crystal & symmetry & case & functional & remark & result \\
\hline
RuAl & Pm-3m & interstitial C next to a vacancy of Ru & r²SCAN & not checked against measurements & relative formation energy of C (most stable site = 0) under extreme Ru-rich conditions, at which a native defect forms at no energy cost 1.99 eV; relative formation energy of C (most stable site = 0) under extreme Al-rich conditions, at which a native defect forms at no energy cost 1.04 eV; formation energy relative to the most stable C site, at the midpoint of the chemical potential range 1.52 eV \\
Al$_{2}$Ti & Cmmm, #65 & defect formed when C substituted on the Al site rearranges, starting from the Al 2b Wyckoff position, axes set with a < b & RPBE & not checked against measurements; a host atom left its site as it relaxed & relative formation energy of C (most stable site = 0) under extreme Al-rich conditions, at which a native defect forms at no energy cost 1.75 eV; relative formation energy of C (most stable site = 0) under extreme Ti-rich conditions, at which a native defect forms at no energy cost 1.05 eV; formation energy relative to the most stable C site, at the midpoint of the chemical potential range 1.40 eV \\